Simulation summary

| Formula | Symmetry | System | Theory | d_min(Sr–O), q = 0 [Å] | Displacement of Sr from the lattice site in charge state 0 [Å] | d_min(Sr–O), q = -1 [Å] | Displacement of Sr from the lattice site in charge state -1 [Å] |
|---|---|---|---|---|---|---|---|
| indium gallium zinc oxide | R3m | Sr at the In position | r²SCAN | 2.40 | 0.06 | 2.42 | 0.03 |